* SrAl₂Bi₂ (P6₃/mmc): PET-OMAD-S (machine-learned potential) Voigt–Reuss–Hill shear modulus 23.31 GPa, E_Hill 58.08 GPa, C11 69.96 GPa, C12 24.70 GPa, C13 24.00 GPa, C33 58.67 GPa
* Ga₂Al₄P₃As₃ (P4̄m2): PET-MAD-S 1.6+D3(BJ) (machine-learned potential) Voigt–Reuss–Hill shear modulus 44.16 GPa, E_Hill 110.5 GPa, C11 142.8 GPa, C12 25.49 GPa, C13 54.32 GPa, C33 113.4 GPa
* V₃Mo₃Pd₂ (R32): PET-OMat-S (machine-learned potential) Voigt–Reuss–Hill shear modulus 52.57 GPa, E_Hill 145.7 GPa, C11 279.0 GPa, C12 184.2 GPa, C13 178.1 GPa, C33 270.0 GPa
* TiNiCuAl (P6̄m2): EAM (force field) Voigt–Reuss–Hill shear modulus 21.73 GPa, E_Hill 59.63 GPa, C11 112.0 GPa, C12 81.50 GPa, C13 42.71 GPa, C33 140.1 GPa
* Cd₂Hg₃STe₄ (Cm): N12 Voigt–Reuss–Hill shear modulus 14.73 GPa, E_Hill 39.31 GPa, Poisson's ratio (Hill) 0.334, longitudinal wave velocity of the polycrystalline aggregate 2.932 km s⁻¹, transverse wave speed cT in a polycrystalline solid 1.462 km s⁻¹, Debye temperature from elastic constants 152.3 K
* CsPdBr₃ (C2/m): PET-OMat-S (machine-learned potential) Voigt–Reuss–Hill shear modulus 2.51 GPa, E_Hill 6.66 GPa, Poisson's ratio (Hill) 0.327, longitudinal wave velocity of the polycrystalline aggregate 1.578 km s⁻¹, transverse wave speed cT in a polycrystalline solid 0.800 km s⁻¹, Debye temperature from elastic constants 77.69 K
* SrVAsO₆ (P312): PBEsol Voigt–Reuss–Hill shear modulus 46.17 GPa, E_Hill 121.8 GPa, C11 240.3 GPa, C12 126.5 GPa, C13 57.71 GPa
* BaPdInSn₂ (I4mm): SevenNet-l3i5 (machine-learned potential) Voigt–Reuss–Hill shear modulus 14.54 GPa, E_Hill 40.13 GPa, C11 69.69 GPa, C12 40.13 GPa, C13 51.62 GPa, C33 85.93 GPa
* Ba₂N₂Cl (C2/c): PET-OMAD-S (machine-learned potential) Voigt–Reuss–Hill shear modulus 20.15 GPa, E_Hill 51.47 GPa, maximum phonon frequency at Γ (simulation cell) 1309 cm⁻¹, Poisson's ratio (Hill) 0.277, longitudinal wave velocity of the polycrystalline aggregate 3.643 km s⁻¹, transverse wave speed cT in a polycrystalline solid 2.022 km s⁻¹
* PdNiGeSi (Pmc2₁): SevenNet-0 (machine-learned potential) (remark: doubtful: it relaxed to a cell whose proportions differ from the given one's by over 8%) Voigt–Reuss–Hill shear modulus 30.64 GPa, E_Hill 85.69 GPa, Poisson's ratio (Hill) 0.398, longitudinal wave velocity of the polycrystalline aggregate 4.845 km s⁻¹, transverse wave speed cT in a polycrystalline solid 1.992 km s⁻¹, Debye temperature from elastic constants 276.6 K
* ScYO₄ (Cm): PET-OMat-S+D3(BJ) (machine-learned potential) Voigt–Reuss–Hill shear modulus 72.67 GPa, E_Hill 189.8 GPa, Poisson's ratio (Hill) 0.306, longitudinal wave velocity of the polycrystalline aggregate 7.463 km s⁻¹, transverse wave speed cT in a polycrystalline solid 3.947 km s⁻¹, Debye temperature from elastic constants 578.0 K
* Cd₆SeSTe₄ (C2): PET-OMAD-S (machine-learned potential) Voigt–Reuss–Hill shear modulus 17.41 GPa, E_Hill 46.83 GPa, Poisson's ratio (Hill) 0.345, longitudinal wave velocity of the polycrystalline aggregate 3.387 km s⁻¹, transverse wave speed cT in a polycrystalline solid 1.647 km s⁻¹, Debye temperature from elastic constants 181.6 K
* Mg3ZnN (Pm-3m): SevenNet-0 (machine-learned potential) Voigt–Reuss–Hill shear modulus 20.65 GPa, E_Hill 54.76 GPa, C11 74.04 GPa, C12 41.61 GPa, C44 24.28 GPa, Poisson's ratio (Hill) 0.326
* Li₂InGaSe₄ (I4̄): MACE-MPA-0 (machine-learned potential) Voigt–Reuss–Hill shear modulus 16.86 GPa, E_Hill 42.86 GPa, C11 42.81 GPa, C12 19.54 GPa, C13 27.33 GPa, C33 51.57 GPa
* RbHI₂ (I4/mcm): MACE-MPA-0 (machine-learned potential) Voigt–Reuss–Hill shear modulus 5.32 GPa, E_Hill 13.48 GPa, C11 20.84 GPa, C12 11.24 GPa, C13 5.13 GPa, C33 10.34 GPa
* TaNbN₂ (Pmm2): PET-MAD-S 1.6 (machine-learned potential) Voigt–Reuss–Hill shear modulus 214.6 GPa, E_Hill 510.8 GPa, Poisson's ratio (Hill) 0.190, longitudinal wave velocity of the polycrystalline aggregate 6.965 km s⁻¹, transverse wave speed cT in a polycrystalline solid 4.308 km s⁻¹, Debye temperature from elastic constants 639.2 K